Calculated properties

compound; symmetry; case; functional; remark; result
hexagonal Mn3Ge; -; T/K = 600; r²SCAN; "metallic, and in good metals electrons carry most of the heat; the lattice part leaves out scattering by electrons, so may be too high"; "lattice thermal conductivity 4.8 W/(m K); isotopically pure lattice thermal conductivity 4.9 W/(m K); lattice thermal conductivity in 100 nm grains 4.5 W/(m K); lattice thermal diffusivity 1.6 mm²/s; isochoric heat capacity 2.99 MJ/(m³ K); heat capacity weighted anharmonic linewidth percent of frequency 2.3"
CuBS2; #4; -; r²SCAN; -; static dielectric constant 9.7
double perovskite Sr2LuIrO6; -; -; r²SCAN; may be too low, without LO-TO splitting; highest phonon frequency 775 cm-1
copper manganese chromium oxide (CuMn2CrO6); #1; T/K = 300; r2SCAN+U; -; "frequency below which heat is carried (50%) 83 cm-1; frequency below which heat is carried (90%) 206 cm-1"